Calculations on orthorhombic LiZn6IO4F12 (010) (Pmmm) with band alignment in G0W0 (on r2SCAN's bands) (remark: from the mean of two faces 0.8 eV apart) yield a G0W0 ionization potential of 10.04 eV and a depth of the G0W0 conduction band minimum below the vacuum level at the most stable surface of 6.35 eV.
Calculations on trigonal La8Ti7WMoSb7O48 (P312) with r²SCAN (remark: the magnetic order is undecided) yield a net magnetization of 0.04 Bohr magnetons per atom.
With PBEsol, we obtain for trigonal Zr12BC6N5 (P-3m1) a bulk modulus of 243 GPa.
With r2SCAN+rVV10, we obtain for cubic ordered Zr0.25Ti0.75N (Pm-3m) a cell volume per atom of 10.2 Å³/atom.
Calculations on Eu2Pd3Ag14 (R-3m) with r²SCAN yield a cell volume per atom of 19.2 Å³/atom.
Calculations on the (230) surface of CuZn2GaTe4 (Pc) with r²SCAN yield a γ_surf of 0.33 J m⁻².
Calculations on tetragonal Cs16Ag8Bi7AuCl48 (001) (I4/mmm) with r²SCAN yield a γ_surf of 0.21 J m⁻².
With r2SCAN+U, we obtain for triclinic MnVO3 (P-1) an oxygen evolution overpotential η of 0.62 V, a ΔG_O* − ΔG_OH* of 1.85 eV and a ΔG(*OH) of 0.59 eV.
Calculations on orthorhombic Pd3Au6Sn (151) (Cmmm) with r2SCAN+rVV10 yield a WF of 5.10 eV.
Calculations on MgTiN2 (Pmc21) with r²SCAN yield a net magnetization of 0.00 Bohr magnetons per atom.
With r²SCAN, we obtain for cubic CaNi4Sn (F-43m) a formation energy from the elements of -0.15 eV per atom.
With r2SCAN+rVV10, we obtain for Ca2ScSbN4 (P2/c) a formation energy from the elements of -1.10 eV per atom.